Simulation summary

## N7NbTa6 [Amm2, orthorhombic], neutral interstitial N, 28-atom cell, μ_i = μ_i(pure element)
r2SCAN+SOC results
ΔE_f: 5.43 eV

## Cd3Mg2Se6Zn [Cm, monoclinic], neutral interstitial Mg, 36-atom cell, μ_i = μ_i(pure element)
LDA results
remark: doubtful: it includes the strain energy of another functional's geometry
ΔE_f: 0.33 eV

## As3GeLa6S2 [P-1, triclinic], neutral interstitial Ge, 36-atom cell, μ_i = μ_i(pure element)
HSE06 results
remark: doubtful: it includes the strain energy of another functional's geometry
ΔE_f: 1.56 eV

## F6Fr3Lu [I4/m, tetragonal], neutral interstitial Lu, 30-atom cell, μ_i = μ_i(pure element)
PBEsol results
ΔE_f: 3.75 eV

## Nb2Si2V [P4/mbm, tetragonal], neutral Si-site vacancy, 30-atom cell, μ_i = μ_i(pure element)
r2SCAN+SOC results
ΔE_f: 2.65 eV

## CdO4SiZn [Cm, monoclinic], neutral Zn-site vacancy (6-fold site), 28-atom cell, μ_i = μ_i(pure element)
PBEsol results
ΔE_f: 4.83 eV

## GeSi2Sn [I212121, orthorhombic], neutral Si-on-Ge antisite defect, 32-atom cell, μ_i = μ_i(pure element)
LDA results
remark: doubtful: it includes the strain energy of another functional's geometry
ΔE_f: 0.13 eV

## NiPtSi8Ti6 [Pm, monoclinic], neutral Pt-on-Si antisite defect (site 4 of 8), 32-atom cell, μ_i = μ_i(pure element)
PET-OMat-S (machine-learned potential) results
ΔE_f: -0.77 eV

## HfIr2Mn [Pmmm, orthorhombic], neutral Hf-on-Ir antisite defect (site 2 of 2), 32-atom cell, μ_i = μ_i(pure element)
GAM results
remark: doubtful: it includes the strain energy of another functional's geometry
ΔE_f: 2.46 eV

## Sc2RhGeSi [C2/m], neutral Ge vacancy, 30-atom cell, from the pure elements
r2SCAN+SOC results
remark: doubtful: it includes the strain energy of another functional's geometry
ΔE_f: 3.17 eV

## Mg7Au2In [I4/mmm], neutral Mg vacancy (2-fold site), 50-atom cell, from the pure elements
PET-OMat-S (machine-learned potential) results
remark: doubtful: a label or description may not fit the structure that was computed
ΔE_f: 0.96 eV

## Au2Cu2Sn [P4/mbm, tetragonal], neutral Cu-site vacancy, 30-atom cell, μ_i = μ_i(pure element)
r2SCAN+SOC results
remark: doubtful: it includes the strain energy of another functional's geometry
ΔE_f: 0.15 eV

## Al6Ni5Pt [Pmmm, orthorhombic], neutral O interstitial, 24-atom cell, μ_i = μ_i(pure element)
SOGGA11 results
remark: doubtful: it includes the strain energy of another functional's geometry
ΔE_f: -0.27 eV

## AgAl3Ti2 [Amm2, orthorhombic], neutral Al-site vacancy (site 3 of 3), 36-atom cell, μ_i = μ_i(pure element)
r2SCAN results
ΔE_f: 2.48 eV

## AgNi2Te3 [P-3m1, trigonal], neutral Ag-on-Ni antisite defect (next to 6 Te), 36-atom cell, μ_i = μ_i(pure element)
HSE06 results
remark: doubtful: it includes the strain energy of another functional's geometry
ΔE_f: 0.71 eV

## Ba3Pt7Sn2 [C2/m, monoclinic], neutral Ba-on-Pt antisite defect (6-fold site), 36-atom cell, μ_i = μ_i(pure element)
MACE-MPA-0 (machine-learned potential) results
ΔE_f: 2.42 eV